{"formula": "Mg2CdSn2S5 (magnesium cadmium tin sulfide)", "sg": "I4/mmm", "xc": "GGA-PBE", "density [g/cm³]": 4.303, "mean distance to the nearest neighbour [Å]": 2.651, "lattice constant a [Å]": 3.925, "lattice constant c [Å]": 27.99, "mean distance from the Cd site to its 6 nearest neighbours [Å]": 2.880}
{"formula": "Al7P3Sb4", "sg": "R3m", "xc": "GGA-PBEsol", "density [g/cm³]": 3.604, "mean distance to the nearest neighbour [Å]": 2.486, "lattice constant a [Å]": 4.145, "lattice constant c [Å]": 71.42, "mean distance from the Al site to its 4 nearest neighbours [Å]": 2.546}
{"formula": "CuCo2BiO4", "sg": "C2/m", "case": "at 20 GPa", "xc": "r²SCAN", "remark": "doubtful", "density of states within about 0.2 eV of the Fermi level [states/eV per atom]": 0.219}
{"formula": "GaTe (gallium telluride)", "case": "freestanding sheet", "xc": "r²SCAN", "calculated band gap [eV]": 1.81}